Calculations on a Cl atom (in CHCl3MoO2; bonded to Mo; Cl-Mo 2.29 Å; one of 2 alike) of the adsorbed product of the step O-MoCl4* + HCOOH → O-MoCl3(O2CH)* + HCl (earlier: MoCl5 binds at O-H and loses Cl as HCl) on α-cristobalite SiO2(101) with 4.9 single silanols per nm² (coverage 0.61 per nm²) with r2SCAN ΔSCF on r2SCAN+rVV10 geometries (remark: not checked against measurements; the product may have lower forms) yield a Cl 2p3/2 BE shift (reference: Cl attached to H in HCl vapor) of -2.55 eV, a Cl 2p3/2 initial-state shift vs. H-bound Cl in HCl(g) of 0.13 eV and a screening term in ΔE_B(Cl 2p3/2) relative to H-bound Cl in HCl(g) of -2.68 eV.